Calculated properties

an unsupported 6-cation-layer ZrO2 (010) slab cleaved from the monoclinic P21/c phase (ε∥ = +1.5% (biaxial), no surface passivation) was studied in r2SCAN+rVV10 (remark: not checked against measurements), where its σxx of the identically strained bulk (x ∥ 5.21 Å in-plane lattice vector, tensile > 0) equals 3.73 GPa, its in-plane stress perpendicular to the 5.21 Å cell edge in the bulk crystal at the same strain (tensile positive) equals 2.51 GPa, its in-plane shear stress along the 5.21 Å cell axis (absolute value, bulk reference at the same strain) equals 0.88 GPa, its longitudinal surface stress along the 5.21 Å edge of the surface cell (negative if compressive) equals 2.30 N/m, its surface stress ⊥ 5.21 Å cell edge (+ tensile, − compressive) equals 7.36 N/m and its absolute off-diagonal component of the surface stress tensor, with one axis along the 5.21 Å cell edge equals 0.37 N/m.